Simulation summary

GeTaS3 (Pnma, #62); r²SCAN+rVV10; total DOS at the Fermi energy calculated with SOC: 0.32 per eV per atom
AlSnSe (R-3m, #166); HSE06; calculated electronic band gap Eg with SOC included: 0.00 eV
Cs2GeBr2Cl4 (I4/mmm); r²SCAN+rVV10; centroid of the occupied Br 4p PDOS (E_VBM = 0): -1.09 eV; per-atom electron population of the occupied Cl(3p) states: 5.5; centroid of the occupied Cl 3p PDOS (E_VBM = 0): -1.77 eV
Al2(PO4)(OH)3 (C2/m, #12); r²SCAN + SOC; hole-band spin splitting: 0.00 meV; α (VB spin splitting): 0.00 eV Å; SOC-induced conduction-band spin splitting: 0.00 meV; conduction-band spin-splitting coefficient α: 0.00 eV Å